1. triclinic MnInCr$_2$O$_6$ (#1): r²SCAN+U and HSE06 (remark: signs depend on the cell's orientation) piezoelectric constant e$_{21}$ -0.09 C m⁻², piezoelectric constant e$_{22}$ 0.05 C m⁻², piezoelectric constant e$_{23}$ -0.14 C m⁻², piezoelectric constant e$_{24}$ 0.09 C m⁻², piezoelectric constant e$_{25}$ 0.11 C m⁻², piezoelectric constant e$_{26}$ 0.38 C m⁻²
2. tetragonal MgZnSnSe$_4$ (#82): r²SCAN+rVV10 and r²SCAN (remark: signs depend on the cell's orientation) piezoelectric constant e$_{14}$ 0.19 C m⁻², piezoelectric constant e$_{15}$ 0.06 C m⁻², piezoelectric constant e$_{31}$ 0.03 C m⁻², piezoelectric constant e$_{36}$ 0.18 C m⁻²
3. monoclinic SrTiGe$_2$O$_7$ (#5): r²SCAN (remark: signs depend on the cell's orientation) piezoelectric constant e$_{14}$ 0.51 C m⁻², piezoelectric constant e$_{16}$ 0.37 C m⁻², piezoelectric constant e$_{21}$ -0.32 C m⁻², piezoelectric constant e$_{22}$ -0.80 C m⁻², piezoelectric constant e$_{23}$ -0.89 C m⁻², piezoelectric constant e$_{25}$ -0.12 C m⁻²
4. K2Ca2(CO3)3 (R3): r²SCAN (remark: signs depend on the cell's orientation) piezoelectric constant e$_{11}$ -0.43 C m⁻², piezoelectric constant e$_{14}$ 0.02 C m⁻², piezoelectric constant e$_{15}$ 0.02 C m⁻², piezoelectric constant e$_{22}$ -0.10 C m⁻², piezoelectric constant e$_{31}$ 0.00 C m⁻², piezoelectric constant e$_{33}$ -0.09 C m⁻²
5. NaY3SiS7 (P63): r²SCAN (remark: signs depend on the cell's orientation) piezoelectric constant e$_{14}$ -0.12 C m⁻², piezoelectric constant e$_{15}$ -0.23 C m⁻², piezoelectric constant e$_{31}$ -0.27 C m⁻², piezoelectric constant e$_{33}$ 1.98 C m⁻²
6. rhombohedral ordered LiTa$_{0.5}$Nb$_{0.5}$O$_3$ (#146): r²SCAN (remark: signs depend on the cell's orientation) piezoelectric constant e$_{11}$ -0.05 C m⁻², piezoelectric constant e$_{14}$ 0.06 C m⁻², piezoelectric constant e$_{15}$ 3.52 C m⁻², piezoelectric constant e$_{22}$ 2.42 C m⁻², piezoelectric constant e$_{31}$ 0.29 C m⁻², piezoelectric constant e$_{33}$ 1.80 C m⁻²
7. orthorhombic Y$_3$WO$_7$ (#20): r²SCAN+U and HSE06 (remark: signs depend on the cell's orientation) piezoelectric constant e$_{14}$ -0.08 C m⁻², piezoelectric constant e$_{25}$ 0.01 C m⁻², piezoelectric constant e$_{36}$ 0.01 C m⁻²
8. monoclinic SrCrSeO$_6$ (#5): r²SCAN and HSE06 (remark: signs depend on the cell's orientation) piezoelectric constant e$_{34}$ 0.08 C m⁻², piezoelectric constant e$_{36}$ 0.05 C m⁻²
9. gamma-CuBr (F-43m): r²SCAN (remark: signs depend on the cell's orientation) piezoelectric constant e$_{14}$ 0.28 C m⁻²
10. cubic PtBe$_5$ (#216): r²SCAN (remark: signs depend on the cell's orientation) piezoelectric constant e$_{14}$ 0.17 C m⁻²
11. orthorhombic calcium niobium oxynitride (CaNbO$_2$N) (#26): r²SCAN (remark: signs depend on the cell's orientation) piezoelectric constant e$_{15}$ 1.82 C m⁻², piezoelectric constant e$_{24}$ 2.66 C m⁻², piezoelectric constant e$_{31}$ 0.73 C m⁻², piezoelectric constant e$_{32}$ 3.27 C m⁻², piezoelectric constant e$_{33}$ 3.39 C m⁻²
12. orthorhombic CsFe(HPO$_4$)F$_2$ (#20): r²SCAN+U and HSE06 (remark: signs depend on the cell's orientation) piezoelectric constant e$_{14}$ 0.05 C m⁻², piezoelectric constant e$_{25}$ 0.04 C m⁻², piezoelectric constant e$_{36}$ -0.06 C m⁻²
13. monoclinic TlV$_5$S$_8$ (#8): r²SCAN and HSE06 (remark: signs depend on the cell's orientation) piezoelectric constant e$_{31}$ 0.11 C m⁻², piezoelectric constant e$_{32}$ 0.02 C m⁻², piezoelectric constant e$_{33}$ -0.10 C m⁻², piezoelectric constant e$_{35}$ -0.13 C m⁻²
14. tetragonal ordered Hf$_{0.25}$Zr$_{0.75}$O$_2$ (#121): r²SCAN (remark: signs depend on the cell's orientation) piezoelectric constant e$_{14}$ 0.84 C m⁻², piezoelectric constant e$_{36}$ 0.19 C m⁻²
15. triclinic Li$_3$Nb$_4$O$_{12}$ (#1): r²SCAN and HSE06 (remark: signs depend on the cell's orientation) piezoelectric constant e$_{21}$ -2.16 C m⁻², piezoelectric constant e$_{22}$ 2.84 C m⁻², piezoelectric constant e$_{23}$ 0.15 C m⁻², piezoelectric constant e$_{24}$ -3.33 C m⁻², piezoelectric constant e$_{25}$ -0.36 C m⁻², piezoelectric constant e$_{26}$ -0.74 C m⁻²
16. monoclinic TiRhSn (#8): r²SCAN (remark: signs depend on the cell's orientation) piezoelectric constant e$_{11}$ -0.38 C m⁻², piezoelectric constant e$_{12}$ 1.44 C m⁻², piezoelectric constant e$_{13}$ 0.41 C m⁻², piezoelectric constant e$_{15}$ 0.38 C m⁻², piezoelectric constant e$_{24}$ 0.57 C m⁻², piezoelectric constant e$_{26}$ 1.05 C m⁻²
17. monoclinic Ag$_3$In$_2$GaSe$_6$ (#5): r²SCAN+rVV10 and r²SCAN (remark: signs depend on the cell's orientation) piezoelectric constant e$_{34}$ 0.33 C m⁻², piezoelectric constant e$_{36}$ 0.00 C m⁻²
18. hexagonal Ba$_3$InRuIrO$_9$ (#186): r²SCAN and HSE06 (remark: signs depend on the cell's orientation) piezoelectric constant e$_{15}$ -0.26 C m⁻², piezoelectric constant e$_{31}$ -0.05 C m⁻², piezoelectric constant e$_{33}$ 0.14 C m⁻²
19. tetragonal RhNbO$_4$ (#109): r²SCAN (remark: signs depend on the cell's orientation) piezoelectric constant e$_{15}$ -1.29 C m⁻², piezoelectric constant e$_{31}$ 0.24 C m⁻², piezoelectric constant e$_{33}$ 0.74 C m⁻²
20. monoclinic AuGaS$_2$ (#9): r²SCAN (remark: signs depend on the cell's orientation) piezoelectric constant e$_{11}$ -0.38 C m⁻², piezoelectric constant e$_{12}$ -0.24 C m⁻², piezoelectric constant e$_{13}$ -0.11 C m⁻², piezoelectric constant e$_{15}$ -0.17 C m⁻², piezoelectric constant e$_{24}$ 0.00 C m⁻², piezoelectric constant e$_{26}$ -0.16 C m⁻²
21. triclinic GeTeSe (#1): r²SCAN+rVV10 and r²SCAN (remark: signs depend on the cell's orientation) piezoelectric constant e$_{11}$ -0.07 C m⁻², piezoelectric constant e$_{12}$ -0.01 C m⁻², piezoelectric constant e$_{13}$ -0.07 C m⁻², piezoelectric constant e$_{14}$ 0.03 C m⁻², piezoelectric constant e$_{15}$ -0.20 C m⁻², piezoelectric constant e$_{16}$ 0.10 C m⁻²
22. stibiocolumbite (NbSbO$_4$): r²SCAN (remark: signs depend on the cell's orientation) piezoelectric constant e$_{15}$ 0.45 C m⁻², piezoelectric constant e$_{24}$ -1.62 C m⁻², piezoelectric constant e$_{31}$ -2.22 C m⁻², piezoelectric constant e$_{32}$ -6.91 C m⁻², piezoelectric constant e$_{33}$ 1.87 C m⁻²
23. ZnGa2Se2S2 (C2): r²SCAN (remark: signs depend on the cell's orientation) piezoelectric constant e$_{14}$ -0.02 C m⁻², piezoelectric constant e$_{16}$ 0.11 C m⁻², piezoelectric constant e$_{21}$ 0.12 C m⁻², piezoelectric constant e$_{22}$ 0.02 C m⁻², piezoelectric constant e$_{23}$ -0.08 C m⁻², piezoelectric constant e$_{25}$ 0.00 C m⁻²
24. trigonal CaInGaF$_6$ (#149): r²SCAN (remark: signs depend on the cell's orientation) piezoelectric constant e$_{14}$ 0.00 C m⁻², piezoelectric constant e$_{22}$ -0.62 C m⁻²